Computed values

With r2SCAN+rVV10, we obtain for C₉H₈N₄ (No. 86) a Pugh ratio (K/G) of 2.55, a longitudinal sound velocity of 3.59 km/s, a speed of sound (transverse waves) of 1.82 km/s, a Debye velocity of 2.04 km/s, a T_Debye of 277 K and a κph,min of 0.83 W m-1 K-1.
Calculations on La₄B₄Cl₅ (No. 12) with r2SCAN yield a shear modulus G of 19.9 GPa, an elastic modulus (E) of 50.1 GPa, a Poisson's ratio σ of 0.26, a mass density of 4.46 g/cm³, a bulk modulus of 27.3 GPa and a universal anisotropy index A^U of 4.2.
With r2SCAN, we obtain for Ca2Zn2Ga (Immm) an absorption cross section per particle volume (C_abs/V) for a small sphere immersed in water, 400 to 700 nm of 20 μm²/μm³ and an absorption cross section per particle volume (C_abs/V) for a small sphere immersed in water, 700 to 1350 nm of 4.9 μm²/μm³.
With r2SCAN, we obtain for WCr₅ (No. 65) a reflectance (λ = 450 nm) of 57 %, a reflectance (λ = 550 nm) of 59 %, a reflectance (λ = 633 nm) of 57 % and a reflectance (λ = 650 nm) of 57 %.
With r2SCAN, we obtain for Ca₆GaAl₂ (No. 71) (remark: metallic, and in good metals electrons carry most of the heat) a Pugh ratio (K/G) of 1.63, a longitudinal sound velocity of 4.85 km/s, a speed of sound (transverse waves) of 2.82 km/s, a Debye velocity of 3.12 km/s, a T_Debye of 295 K and a κph,min of 0.59 W m-1 K-1.
Calculations on La₃NiIn (No. 12) with r2SCAN yield a volume per atom of 29.4 Å³/atom.
With r2SCAN, we obtain for Zr₄Bi₂AsP (No. 164) an average imaginary part of the interband relative permittivity (800–2500 nm) of 34.
Calculations on Ca₃Y₄S₈ (No. 12) with r2SCAN yield a Bader partial charge averaged over Ca sites of 1.47 e, a Bader partial charge averaged over Y sites of 1.91 e and a Bader partial charge averaged over S sites of -1.51 e.
Calculations on half-Heusler titanium nickel stannide with r2SCAN yield an energy separation ΔE to the next valence band of 0.00 eV.
Calculations on CaNiRhSi₂ (No. 119) with r2SCAN yield a Ni quadrupolar coupling magnitude of 4.08 MHz, a highest-frequency Ni NQR line of 2.04 MHz, an EFG Vzz (Rh) of -3.38 ×10²¹ V/m², an asymmetry parameter of the electric field gradient at Rh of 0.00, an EFG Vzz (Si) of -1.36 ×10²¹ V/m² and an asymmetry parameter of the electric field gradient at Si of 0.83.
Calculations on LaAgAuAl₂ (No. 119) with r2SCAN yield a reflectance (λ = 450 nm) of 51 %, a reflectance (λ = 550 nm) of 51 %, a reflectance (λ = 633 nm) of 55 % and a reflectance (λ = 650 nm) of 57 %.
Calculations on C₄H₆N₄O₃S₂ (No. 2) with HSE06 yield a theoretical bandgap energy of 4.40 eV.
With r2SCAN, we obtain for Y₃Ni₂Ga₄ (No. 12) a plasma frequency ωp of 2.92 eV, a r.m.s. Fermi speed of 3.74 ×10⁵ m/s, an interconnect figure of merit ρλ of 23.5 ×10⁻¹⁶ Ω m², a minimum unscreened plasma frequency of 2.44 eV, a maximum plasma frequency of 3.45 eV and an electrical resistivity times electron mean free path (ρ·λ) for transport along the best axis of 18.3 ×10⁻¹⁶ Ω m².
Calculations on ScMgGa₂ (No. 123) with r2SCAN yield a number of electrons in occupied 3d states per Sc atom of 2.1, a barycentre of the filled part of the Sc 3d band referenced to the Fermi energy of -1.75 eV, a number of electrons in occupied 4s states per Ga atom of 1.3, a barycentre of the filled part of the Ga 4s band referenced to the Fermi energy of -6.38 eV, a number of electrons in occupied 4p states per Ga atom of 2.6 and a barycentre of the filled part of the Ga 4p band referenced to the Fermi energy of -2.81 eV.
With r2SCAN + SOC, we obtain for FeCoB₂ (No. 31) a spin magnetization of 0.49 T.
With r2SCAN+U, we obtain for Na₂Li₂MnO₄ (No. 12) a Mn local moment of 2.69 μB.